{"compound": "Zr", "space_group": "Fm-3m", "system": "neutral interstitial O, simulation box of 27 atoms", "method": "DFT (PBEsol)", "density of states within about 0.4 eV of the Fermi level [states/eV per atom]": 1.303}
{"compound": "In2Te5", "space_group": "Cmc21", "method": "HSE06@PBE", "calculated smallest direct gap [eV]": 1.274}